Simulation summary

Calculations on near-interfacial V_O defect with one F atom added, a-Al2O3 on a-InGaZn4O7 (6.4 Å into the amorphous InGaZn4O7 from interface 1) with HSE06 (remark: one site in one model; not checked against measurements) yield a fluorine binding energy with respect to interstitial F 7.0 Å into amorphous InGaZn4O7 (positive = bound), Fermi level at the conduction-band minimum of amorphous InGaZn4O7 of 0.66 eV.

With RPBE//rev-vdW-DF2, we obtain for the bond-breaking step that turns adsorbed CH3CHCH2 into adsorbed CH3CHCH plus hydrogen adatom on Co/Si-terminated CoSi(100) (remark: not checked against measurements) a reaction energy with each species adsorbed separately of 0.15 eV.

With r2SCAN, we obtain for a Zn atom (bonded to 4 O; 3.67 Å from the defect) at interstitial H (charge -1; as H on metal; nearest metals Zn at 1.6 Å, Zn at 1.8 Å, Ga at 2.8 Å, Ga at 2.9 Å and Ga at 3.1 Å) in amorphous Ga-Zn oxide (Ga:Zn = 1:2) (remark: not checked against measurements; a learned potential made the glass; usually not the lowest form at this charge; without the cell's charged background, about 0.2 eV higher per unit of positive charge; with the core hole its sign may differ) an initial-state Zn 1s core-level shift (CLS) from the mean Zn binding energy in the defect-free film of 0.23 eV and an initial-state contribution to the Zn 1s binding energy shift, referenced to the same atom with no defect present of -0.05 eV.

With RPBE//rev-vdW-DF2, we obtain for the bond-breaking step that turns adsorbed C2H6 into adsorbed C2H5 plus hydrogen adatom on Al/Sc-terminated Al3Sc(111) a transition-state energy referenced to the vapor-phase reactant of 1.73 eV.

With r²SCAN+rVV10, we obtain for the band of the Si-O stretch of OH bonded to Si (mixed with the motion of the slab's own bonds; 2 modes per cell) at the reacting site before the step Hf-O-H* + SiCl4 → Hf-O-SiCl3* + HCl (earlier: HfCl4 binds at O-H and loses Cl as HCl, then H2O replaces the grafted group's Cl with OH, releasing HCl (three times)) on hydroxylated α-cristobalite SiO2(101) (single silanols, 4.9 OH/nm²) (1.6 nm² cell) (remark: such values missed their lab check in r2SCAN+rVV10) an intensity-weighted band centre (harmonic) of 949 cm^-1 and a harmonic wavenumber after deuteration (H → D) of 956 cm^-1.

Calculations on Si3Ge (P-4m2) doped with arsenic to 1.9×10²⁰ cm⁻³ (1.56% of the germanium sites) (ordered alloy, periodic array of neutral dopants, at the undoped r2SCAN lattice, no spin-orbit coupling) with LAK on r²SCAN geometries (remark: not checked against measurements) yield a Fermi level relative to the conduction band minimum in the rigid-band model of the undoped host with the same number of electrons of 0.202 eV and a N(E_F) of the undoped host with rigid bands filled to the same electron concentration of 2.4e+21 per eV per cm³.

Calculations on an H atom (neighbours Zn at 1.65 Å (which has 3 O), Zn at 1.72 Å (4 O); nearest O at 2.67 and 2.70 Å) at interstitial H (charge -1; as H on metal; nearest metals Zn at 1.7 Å, Zn at 1.7 Å, In at 3.0 Å, In at 3.2 Å and Ga at 3.3 Å) in a-In–Ga–Zn–O with cation ratio In:Ga:Zn = 3:1:2 with HSE06 on r²SCAN geometries (remark: such values missed their lab check, which had only other elements; a learned potential made the glass; the structure isn't a minimum in HSE06; usually not the lowest form at this charge; includes a lasting rearrangement of the glass) yield a ²H C_Q of 0.072 MHz and an electric field gradient asymmetry parameter of 0.27.

With r²SCAN-D4//ωB97X-D3(BJ), we obtain for the gas-phase dissociative ionization e⁻ + B(NMe2) → B⁺ + NMe2 + 2 e⁻ (remark: not checked against measurements) a reaction threshold energy from thermochemistry at 0 K of 13.73 eV.

With ωB97X-D3(BJ), we obtain for an intermediate of the gas-phase reaction MoOF4 + HOSiH2OSiH2OH → MoO(OSiH2OSiH2OH)F3 + HF (singlet, whose only reacting bonds are the old H-O and the new H-F, off the path; path: proton relay through the neighboring OH; second reactant: a molecular model of a pair of neighbouring silanols; surface modeled: silica) a Mo-F internuclear distance for the bond broken in going from reactants to products of 3.79 Å, a Mo-F MBO (bond broken on reaction) of 0.00, a H-O distance (shorter bond that the reaction breaks) of 0.98 Å, a H-O Mayer bond order (shorter bond that the reaction breaks) of 0.87, a H-O distance (longer bond that the reaction breaks) of 4.65 Å and a H-O Mayer bond order (longer bond that the reaction breaks) of 0.00.

Calculations on cobalt impurity at the CSL Σ5 (310)[001] symmetric tilt boundary in fcc rhodium (one solute atom per 0.91 nm²) with RPBE (remark: only its sign in r2SCAN was checked against measurements) yield a Rice-Wang change in work of separation per solute atom, solute left in its as-cleaved position (negative if embrittling) of 0.18 eV.

With r²SCAN on r²SCAN+rVV10 geometries, we obtain for a C atom (in C2HF3O2; bonded to 3 F and C) of reacted CF3COOH (inserted into a surface Si-Si bond) on Si(100)-(2×1):H with H–Si–Si–H dimers (coverage 0.85 per nm²) (remark: other products may be lower) an initial-state Bader charge of C (no core hole) of 1.85 e.

Calculations on a vacancy of O next to a vacancy of O in beta-Ga2O3 [C2/m] (on the O site with 3 Ga neighbours at a mean 1.91 Å and the O site with 4 Ga neighbours at a mean 2.01 Å, net spin 1 μB at charge +3 and 0 μB at charge +2, in a metastable form at charge +2) with DD-r²SCAN (remark: one charge is never the lowest (negative U); the pair isn't bound at some charges; the host also self-traps holes; such values missed their lab check) yield a luminescence band width at 0 K for capture of a hole by the defect with charge +2 of 0.47 eV.